Simulation summary

Within r2SCAN+rVV10, Pb3Ti2O7 (I4/mmm) is found to have a volume of 13 A^3/atom.